| Compound | Space group | System | Functional | Remark | Result | measured |
|---|---|---|---|---|---|---|
| VO<sub>2</sub> | - | (100) slab, ca. 9 Å thick, outermost oxygen exchanged for selenium | PBE | - | mean distance to the nearest neighbour 1.948 Å; height between the outermost atoms 10.39 Å; distance from a replaced site to the nearest atom of the rest of the film 2.443 Å | - |
| MgSiN2 | R3m | (11-20) surface, 6.2 Å film | PBEsol | - | ionization energy 5.0 eV | - |
| Zn<sub>2</sub>CdMgO<sub>4</sub> (010) surface | Amm2, No. 38 | film thickness 4.0 Å | PBE | - | work function 5.6 eV | - |
| hexagonal GeSb<sub>4</sub>Te<sub>7</sub> | - | neutral antisite germanium on the antimony sublattice (GeSb) (site 1 of 2), vs. pure elements, 36 atoms/cell | AM05 | doubtful: it includes the strain energy of another functional's geometry | formation energy 0.4 eV | - |
| ordered Sc<sub>0.5</sub>Ga<sub>0.5</sub>N | R-3m, No. 166 | - | PBEsol | - | volume 10 Å³ per atom | - |
| hcp In | - | - | LDA | - | computed band gap 0.0 eV | In (I4/mmm): band gap 0 eV (a metal, no gap) |
| ordered Ta<sub>0.5</sub>Nb<sub>0.5</sub>N | Pc, No. 7 | - | r²SCAN | - | volume 11 Å³ per atom | - |
| Sc5InN6 | P-3m1 | C substituting for N (site 3 of 3), 1 in 18 | PBEsol | doubtful | net spin moment of the cell 0.116 μB; largest spin moment on one atom 0.021 μB | - |
| ScTiH4 | R-3m | - | LDA | - | density of states within about 0.4 eV of the Fermi level 0.336 states/eV per atom | - |
| YLuLa<sub>2</sub>O<sub>6</sub> | Pm, No. 6 | - | LDA | - | electron effective mass 1.26 electron masses | - |
| NiTeSe | P3m1, No. 156 | cobalt on the nickel site (CoNi), sublattice concentration 1/9 | LDA | - | density of states within about 0.4 eV of the Fermi level 0.500 states/eV per atom | - |
| Hg<sub>3</sub>Zr | Pm-3m, No. 221 | zinc on the zirconium site (ZnZr), sublattice concentration 1/8 | PBEsol | - | density of states within about 0.4 eV of the Fermi level 0.657 states/eV per atom | - |
| MnP | - | (100) slab, ca. 10 Å thick, outermost phosphorus exchanged for tellurium | PBEsol | - | density of states within about 0.2 eV of the Fermi level 0.756 states/eV per atom; spin polarisation near the Fermi level -31.42 %; largest spin moment on one atom 2.582 μB | - |
| W | Im-3m | (111) surface, 3.6 Å film | PBEsol | - | surface energy 3.9 J/m² | W (Im-3m): mean surface energy 2.9 J/m² (crystal-vapour) |
| rhombohedral FeBiO<sub>3</sub> | R3c, No. 161 | neutral iron vacancy (VFe), vs. pure elements, 30 atoms/cell | RPBE | doubtful: it includes the strain energy of another functional's geometry | formation energy 3.4 eV | - |
| Pt2Mo-type Ni<sub>2</sub>V (100) surface | - | film thickness 3.7 Å | r²SCAN | - | density of states within about 0.2 eV of the Fermi level 1.473 states/eV per atom | - |
| AlIn<sub>2</sub>As<sub>2</sub>Sb (010) surface | Imm2, No. 44 | film thickness 8.7 Å | PBEsol | - | mean distance to the nearest neighbour 2.594 Å; distance between the film's outermost nuclei 7.152 Å; shortest distance between two atoms 2.509 Å | - |
| PtHfSi (110) surface | F-43m, No. 216 | film thickness 10.8 Å | GLLB-SC | - | computed smallest direct gap 0.441 eV | - |
| AlScO<sub>3</sub> (11-20) surface | R3c, No. 161 | film thickness 5.1 Å | PBE | - | mean distance to the nearest neighbour 1.880 Å; distance between the film's outermost nuclei 4.157 Å; shortest distance between two atoms 1.784 Å | - |
| Sn<sub>2</sub>AgLi<sub>2</sub> | - | (001) slab, roughly 10 angstroms thick, using the ordered phase's crystallographic axes | revPBE | doubtful | density of states within about 0.2 eV of the Fermi level 0.528 states/eV per atom | - |
| PtSnS<sub>2</sub>Se<sub>2</sub> | - | bismuth on the selenium site (BiSe) in a sheet, dopant: Bi, 25% | LDA | doubtful | work function 5.8 eV | - |
| Ge3Si3N8 | C2 | Sb substituting for Ge (site 1 of 2), 1 in 6 | PBEsol | - | lattice constant a 9.438 Å; lattice constant b 6.751 Å; lattice constant c 6.568 Å; mean distance from the doped site to its 4 nearest neighbours 2.058 Å; change in volume per atom 3.394 % | - |
| MnFeNi | I4mm | - | PBE | - | lattice constant a 2.501 Å; lattice constant c 10.77 Å | - |
| Janus PtSSe | P3m1 | sheet, 5 layers | PBE+D3(BJ) | - | density of states within about 0.2 eV of the Fermi level 0.171 states/eV per atom | - |